Calculated properties

According to DFT-r2SCAN, cubic TaIr₂ (Fd3̄m) (at the lattice parameters of TaCo₂) has an incompressibility of 759 GPa.

At the DFT (LDA) level, tetragonal MgAg₂SnS₄ (P4̄2m) (remark: doubtful: it includes the strain energy of another functional's geometry) shows a heat of formation of -0.58 eV/atom.

According to SG4, tetragonal CuMo₈ (I4/mmm) (at the lattice parameters of TiMo₈) has an electronic DOS in a window of about ±0.2 eV centered on the Fermi energy of 0.791 states/eV per atom.

At the DFT-PBEsol level, tetragonal BaPbAg₂Te₂F₂ (P4mm) shows a heat of formation of -1.45 eV/atom.